At the DFT-LDA level, Ta3NbO10 [Pm] (+2.4% biaxial strain in the (001) plane) shows an energy difference ΔE with respect to the unstrained lattice of 3.339 meV atom⁻¹ and a half-trace of the in-plane stress tensor (compression negative) of 1.205 GPa.